Calculated properties

As measured, CuInTe2 (I-42d) has a density of 6.1 g/cm³ (chalcopyrite) and a cohesive energy of 2.78 eV per atom (heat of atomization).
Task: estimate the r2SCAN result for chalcopyrite copper indium telluride.
Answer: mass per unit volume 5.94 g/cm3, energy relative to competing phases -31 meV atom⁻¹ and cohesive energy E_c 3.07 eV atom⁻¹

Q: What does r2SCAN give for Pd in Al at 800 K?
A: The grain boundary segregation free energy is -0.353 eV, the minimum segregation energy is -0.528 eV and the volume change per solute atom is -3.66 Å³.

Q: What does r2SCAN+rVV10 with HSE06 band edges give for Fm-3m Al(110) on I-42d ZnCN2(110) (remark: this method failed a lab check: a barrier's change between two metals on one substrate)?
A: The n-type Schottky barrier height is 2.42 eV and the p-type Schottky barrier height is 2.50 eV.

Task: estimate the r2SCAN+rVV10 result for BiOI (001) [P4/nmm]/CuInSe₂ (110) [I4̄2d].
Answer: W_sep 0.234 J/m², minimum interfacial distance 3.62 Å and interface dipole potential -0.190 eV

Task: estimate the r2SCAN+rVV10 with HSE06 band edges result for a CaCd₂Sb₂ (101̄1) [P3̄m1]/AlSb (110) [F4̄3m] heterostructure.
Answer: hole barrier from CaCd₂Sb₂ into AlSb 0.384 eV and electron barrier from AlSb into CaCd₂Sb₂ -0.591 eV

Q: What does r2SCAN+rVV10 with HSE06 band edges give for a film of Au (111) [Fm3̄m] on CaMgC₂O₆ (213̄4) [R3̄] (remark: this method failed a lab check: a barrier's change between two metals on one substrate)?
A: The n-type Schottky barrier height is 3.80 eV and the p-type Schottky barrier height is 3.39 eV.

Task: estimate the r2SCAN+rVV10 with HSE06 band edges result for a Bi₁₂SiO₂₀ (110) [I23]/SiO₂ (100) [I4̄2d] heterostructure.
Answer: hole barrier from Bi₁₂SiO₂₀ into SiO₂ 2.15 eV and electron barrier from SiO₂ into Bi₁₂SiO₂₀ -2.31 eV

Q: What does r2SCAN give for YCu₆Ge₂ (P4/mmm, no. 123)?
A: The bulk modulus B_0 is 123 GPa.